* BaHgKSb (space group P4/nmm): DFT-PBEsol median optical transition energy 1.747 eV, relative energy vs. F$\bar{4}$3m ordering 16.02 meV per atom
* Cl$_{6}$K$_{2}$NaY (space group R$\bar{3}$), biaxially strained by +1.5% in the (0001) plane: DFT-r2SCAN median optical transition energy 10.16 eV, strain-induced change in total energy 1.306 meV per atom, average in-plane normal stress (+ tensile, − compressive) 0.583 GPa
* scheelite-type O$_{4}$SiZr: DFT-PBEsol median optical transition energy 9.092 eV
* calcite-type GaBO3 (space group R-3c), on the lattice of IrBO3: DFT-PBEsol median optical transition energy 10.05 eV
* CaSF6 (space group C2/m): DFT-r2SCAN median optical transition energy 9.092 eV
* HF (space group Fm-3m), at 1.5 GPa: rev-vdW-DF2 median optical transition energy 7.222 eV
* AlGa$_{4}$InP$_{6}$ (space group Pmm2): DFT-r2SCAN median optical transition energy 4.836 eV
* Hg$_{2}$PbS$_{3}$ (space group Cc), using the CdHg$_{2}$S$_{3}$ cell parameters: DFT-PBEsol median optical transition energy 3.783 eV
* BiCa$_{5}$O$_{2}$P (space group Cm): DFT-r2SCAN median optical transition energy 4.187 eV
* Al$_{3}$As$_{3}$InP (space group Amm2), [100], [001] shear strain component = +4.5%: HSE06+BSE median optical transition energy 4.292 eV
* C$_{2}$N$_{2}$O (space group Cmce): r2SCAN+D3(BJ) median optical transition energy 9.012 eV
* Cd3ZnS4 (space group R-3m), at 4 GPa: DFT-r2SCAN median optical transition energy 5.223 eV
* HfMgO$_{6}$Pb$_{2}$ (space group F$\bar{4}$3m): DFT-PBEsol median optical transition energy 5.749 eV
* alpha-CO (space group P213), -3.6% uniaxial strain along [001]: rev-vdW-DF2 median optical transition energy 10.06 eV, strain-induced change in total energy 0.301 meV per atom, uniaxial stress σ (positive in tension) -0.096 GPa
* In2Ga2Al3As7 (space group R3m): DFT-PBEsol median optical transition energy 3.757 eV
* BaCrO4 (space group Pnma): SG4 median optical transition energy 6.194 eV
* anatase O$_{2}$Ti, under uniaxial strain of -1.5% in the [100] direction, other dimensions fixed: LAK median optical transition energy 6.073 eV, strain-induced change in total energy 3.498 meV per atom, uniaxial stress σ (positive in tension) -6.241 GPa
* ClFYb (space group P4/nmm), at 6 GPa: DFT-HSE06 median optical transition energy 12.57 eV
* Cu2InBSe4 (space group Aem2): DFT-r2SCAN median optical transition energy 3.587 eV, relative energy vs. I$\bar{4}$ ordering 32.13 meV per atom
* CsAgCdSe2 (space group I-4m2), on the lattice of CsAgCdTe2: DFT-r2SCAN median optical transition energy 5.040 eV
* KTaF6 (space group R-3m): DFT-r2SCAN median optical transition energy 12.55 eV
* GeO$_{8}$P$_{2}$Sr (space group C2/m), biaxially strained by +1.2% in the (001) plane: DFT-PBEsol median optical transition energy 11.42 eV, strain-induced change in total energy 2.091 meV per atom, average in-plane normal stress (+ tensile, − compressive) 2.640 GPa
* MgSe$_{2}$Sn (space group Pmmn): rev-vdW-DF2 median optical transition energy 2.349 eV
* Ag2CaSiS4 (space group Pmn21), +1.5% biaxial strain in the (001) plane: DFT-r2SCAN median optical transition energy 6.296 eV, strain-induced change in total energy 2.188 meV per atom, average in-plane normal stress (+ tensile, − compressive) 1.052 GPa